| Crystal | Symmetry | Case | Method | Result |
|---|---|---|---|---|
| SiSI2 | C2/m | -3% uniaxial strain along [010] | rVV10 | distance from S to its farthest first-shell neighbor 2.070 Å; mean ε_trans 1.665 % |
| monoclinic Zn5S3Te2 | C2 | +1% uniaxial deformation along [010] | GGA-PBEsol | distance from S to its farthest first-shell neighbor 2.362 Å; mean ε_trans -0.363 % |
| monoclinic Hf2SSe2Te | Cm | -2.4% uniaxial deformation along [001] | PBE+D3(BJ) | distance from S to its farthest first-shell neighbor 2.540 Å; mean ε_trans 0.438 % |
| monoclinic HgZnGa4S8 | C2 | under 6 GPa pressure | GGA-PBE | distance from S to its farthest first-shell neighbor 2.509 Å; dilatation ΔV/V -10.78 % |
| monoclinic Mo4SSe7 | Cm | under 3 GPa pressure | PBE+D3(BJ) | distance from S to its farthest first-shell neighbor 2.399 Å; dilatation ΔV/V -4.793 % |
| orthorhombic Sn4S3Se | Imm2 | - | rev-vdW-DF2 | distance from S to its farthest first-shell neighbor 2.942 Å |
| SnGeSTe | Cm | -3% uniaxial strain along [010] | GGA-PBE | distance from S to its farthest first-shell neighbor 2.719 Å; mean ε_trans 1.032 % |
| orthorhombic Zn3SSe2 | Cmc2_1 | - | r²SCAN | distance from S to its farthest first-shell neighbor 2.345 Å |
| orthorhombic FeSO4 | Pnma | +3% uniaxial deformation along [001] | GGA-PBEsol | distance from S to its farthest first-shell neighbor 1.513 Å; mean ε_trans -0.859 % |
| orthorhombic Zn7SSe6 | Imm2 | - | GGA-PBEsol | distance from S to its farthest first-shell neighbor 2.360 Å |
| monoclinic Mg5ZnS6 | C2/m | +2% uniaxial deformation along [100] | r²SCAN | distance from S to its farthest first-shell neighbor 2.627 Å; mean ε_trans -0.426 % |
| monoclinic CdMnS2 | Cm | -2.4% uniaxial deformation along [010] | GGA-PBEsol | distance from S to its farthest first-shell neighbor 2.518 Å; mean ε_trans 0.880 % |